Simulation summary

At the r2SCAN level, In5 S13 Y4 in Pbam shows a nearest neighbours (In–S) of 2.46 Å and a nearest neighbours (Y–S) of 2.76 Å.
According to r2SCAN, Cu2 Mg1 Sr2 in Immm has a nearest neighbours (Cu–Cu) of 2.53 Å, a nearest neighbours (Mg–Cu) of 2.90 Å and a nearest neighbours (Sr–Cu) of 3.21 Å.
According to r²SCAN+rVV10, RbSr2USe5 in Immm has a nearest neighbours (U–Se) of 2.65 Å, a nearest neighbours (Sr–Se) of 3.03 Å and a nearest neighbours (Rb–Se) of 3.84 Å.
At the r²SCAN+rVV10 level, K3 Nd1 S6 Sm2 in C2/m shows a nearest neighbours (Sm–S) of 2.82 Å, a nearest neighbours (Nd–S) of 2.85 Å and a nearest neighbours (K–S) of 3.17 Å.
At the r2SCAN level, Ir2 Zr1 in I4$_1$/amd shows a nearest neighbours (Zr–Ir) of 2.74 Å.
At the r2SCAN level, Cu1 Hf4 Ir3 in I4/mmm shows a nearest neighbours (Hf–Ir) of 2.71 Å and a nearest neighbours (Hf–Cu) of 2.82 Å.
According to r2SCAN, Ac1 K2 Nd1 O4 in P2/m has a nearest neighbours (Nd–O) of 2.42 Å, a nearest neighbours (Ac–O) of 2.52 Å and a nearest neighbours (K–O) of 2.84 Å.
According to r²SCAN+rVV10, At1 Cl1 Ga1 in C2/m has a nearest neighbours (Ga–Cl) of 2.17 Å and a nearest neighbours (Ga–At) of 2.77 Å.
At the r2SCAN level, F4 Ga1 Tl1 in C2/c shows a nearest neighbours (Ga–F) of 1.84 Å and a nearest neighbours (Tl–F) of 2.65 Å.
According to r²SCAN+U, Ge1 Ni1 O6 Pt1 in P$\bar{3}$1c has a nearest neighbours (Ge–O) of 1.89 Å, a nearest neighbours (Pt–O) of 1.97 Å and a nearest neighbours (Ni–O) of 2.06 Å.
According to r2SCAN, Mg2RhGa3 in P63/mmc has a nearest neighbours (Ga–Ga) of 2.59 Å, a nearest neighbours (Rh–Ga) of 2.59 Å and a nearest neighbours (Mg–Ga) of 2.97 Å.
According to r2SCAN, Ni5 Si2 Sr1 in Immm has a nearest neighbours (Ni–Si) of 2.22 Å and a nearest neighbours (Sr–Si) of 3.07 Å.